We ran r2SCAN+rVV10 on a free-standing ZrO$_2$ slab (parent phase: polar orthorhombic Pca21, orientation: (101), cation layers: 8) (polarized along c, with F⁻ adsorbates on the positive surface and fluorine substituted for oxygen on the negative, each at a coverage of 1 per 37 Å²) (remark: not checked against measurements; the bare film is only metastable) and found that its energy change from the bare film (per pair of charges put on the faces, taking up HF and giving off H2O, negative if favorable) is -4.296 eV and its change in ionisation energy from the bare film (from the bulk band edge, mean of both faces) is 0.44 eV.